compound, space group, case, functional, result
tetragonal KCuH3, "I4/mcm, no. 140", (001) plane strained biaxially by +3%, PBEsol, mean atomic volume 11.6 Å3/atom
orthorhombic AgCuAl, "Imm2, no. 44", uniaxially strained by +3% along [001], r2SCAN, DOS near EF (about ±0.2 eV) 0.228 states/eV per atom; avg. Fermi velocity vF 11.50 10⁵ m/s